{"formula": "pentaerythritol (C5H12O4)", "case": "P = 6 GPa", "xc": "rVV10", "electron effective mass [m_e]": 0.81}
{"formula": "GaAl2P3", "sg": "Cc", "case": "+1% strain applied along the [100] axis", "xc": "r²SCAN", "electron effective mass [m_e]": 0.34}
{"formula": "tetragonal zirconium(IV) oxide", "case": "sheared by +1.5% between the [001] and [110] axes", "xc": "HSE06", "electron effective mass [m_e]": 0.79}
{"formula": "SiCl3", "sg": "R-3", "xc": "rev-vdW-DF2", "remark": "doubtful", "electron effective mass [m_e]": 1.48}